IrCuLiO4 (Imma) was studied in r2SCAN meta-GGA, where its formation enthalpy equals -1.11 eV per atom.
a (111)-oriented InReTi2 surface (Fm-3m) was studied in r2SCAN meta-GGA, where its surface energy γ equals 1.97 J m-2.
Within r2SCAN meta-GGA, the (10-10) surface of DyMg2Cu9 (P63/mmc) is found to have a WF of 3.85 eV.
Within HSE06 hybrid DFT, PZT 75/25 (Pb4Zr3TiO12) (P1) is found to have a calculated bandgap energy of 3.96 eV.